First-principles data

crystal; space group; method; remark; formation energy [eV per atom]
TaW2Sn; Ama2; r²SCAN; -; 0.16
TiZrBi; P4/nmm; RPA@r²SCAN; doubtful: it includes the strain energy of another functional's geometry; -0.25
TaW2Mo5; P4/mmm; HSE06; doubtful: it includes the strain energy of another functional's geometry; -0.08
Ni3Cu2Zn3; Immm; SevenNet-l3i5 (machine-learned potential); -; -0.18
Zr4ZnCdS; P-1; MACE-MPA-0 (machine-learned potential); -; -0.53
HfV2N; Cmmm; mBEEF; -; -0.81
Pt2Cd2SeTe3; I4/mmm; PET-MAD-S 1.6 (machine-learned potential); -; -0.11
Cu5Zn4Al; P4/mmm; PET-OMAD-S (machine-learned potential); -; -0.13